Computed values

## Hf1 Mo9 N6 W2 [Imm2, orthorhombic]
r²SCAN results
mean atomic volume: 12.2 Å^3/atom

## Na5 Sb1 Se8 W1 [P-4, tetragonal]
r2SCAN+rVV10 results
density: 4.33 g/cm3
signed distance to the hull of all other phases (positive above): 36 meV per atom
crystal binding energy relative to isolated atoms: 3.38 eV/atom